Calculated properties

Sr2Zn3O5 in Immm, #71, CB electrons
functional: HSE06 with spin–orbit coupling
highest power factor over relaxation time (with a coefficient of at least 100 microvolt per K, 900 K): 12 ×10¹⁰ W/(m K² s)

Ba2MoO3F4 in Cc, #9, CB electrons
functional: r²SCAN with spin–orbit coupling
highest power factor over relaxation time (300 K): 14 ×10¹⁰ W/(m K² s)
highest power factor over relaxation time (600 K): 24 ×10¹⁰ W/(m K² s)
highest power factor over relaxation time (900 K): 31 ×10¹⁰ W/(m K² s)